A 2D form of VCrCl₆ was studied in RPBE, where its total magnetic moment per atom equals 0.62 μB/atom.
Within DFT-PBE, MnInV2O8 (C2/m) is found to have a total magnetic moment per atom of 0.33 μB/atom.
The (010) facet of FeNiB₂ (Amm2, orthorhombic) (5.8 Å film) was studied in DFT-PBE, where its total magnetic moment per atom equals 0.35 μB/atom.
TiCoGe (P31m, trigonal) was studied in DFT (LDA), where its total magnetic moment per atom equals 0.00 μB/atom.